DFT results

## Pb6S5Se in P-3m1, biaxially strained by +2.4% in the (0001) plane, cell otherwise fixed
DFT (PBE) results
E_strained − E_unstrained: 10.82 meV per atom
⟨σ_∥⟩ (tension positive): 2.539 GPa